Computed values

Task: estimate the r2SCAN on a learned potential's geometries result for an extra O atom in amorphous Ru80P20 (mean over cells) (remark: a learned potential made the glass; too high, as those sites weren't relaxed in DFT).
Answer: median energy of its other sites above the most stable 1.40 eV